DFT results

With SevenNet-l3i5+D3(BJ) (machine-learned potential), we obtain for AgCl₄Li₃ in R3̄m a formation energy of -1.59 eV/atom. Calculations on BaBrPYb in R3m with GGA-PBE yield a formation energy of -1.59 eV/atom. With GGA-PBE, we obtain for LiNbO₂ in P6̄m2 (remark: doubtful: it includes the strain energy of another functional's geometry) a formation energy of -1.88 eV/atom. With r2SCAN meta-GGA, we obtain for KNbS₃ in R3m a formation energy of -1.18 eV/atom.